First-principles data

AlAs (F-43m) with Cd on 6.25% of the Al sites (1.4×10²¹ cm⁻³), periodic array of neutral dopants, at the undoped r2SCAN lattice, no spin-orbit coupling by DFT-r2SCAN (remark: not checked against measurements) => computed undoped band-gap energy Eg0 1.807 eV